Computed values

Calculations on ordered YTe0.25S0.75 in P63/mmc with r2SCAN meta-GGA yield a transition temperature Tc calculated with μ* set to 0.10 of 0.14 K and a transition temperature Tc calculated with μ* set to 0.16 of 0.00 K.